DFT results

compound & case & theory & remark & lg(D/(m²·s⁻¹)) at 25 °C & lg(D/(m²·s⁻¹)) at 100 °C & lg(D/(m²·s⁻¹)) at 400 °C \\
\hline
added bromine atom in amorphous Ta$_{2}$N & mean over cells, no tunneling & r²SCAN + harmonic transition-state theory & not checked against measurements; a cell of the glass isn't fully settled; the settled glass's own saddles weren't calculated, which makes the barrier unsure; a most stable site has a host atom moved to another place, and a lower one may have been missed; mostly host atoms move at a saddle, so the prefactor is poor; an unconverged hop may be higher; a site's energy may be too low, if the glass itself settled; for H in metallic glasses such barriers are mostly above the measured ones; a learned potential made the glass; may be off by several orders of magnitude & -79.8 & -65.2 & -39.3 \\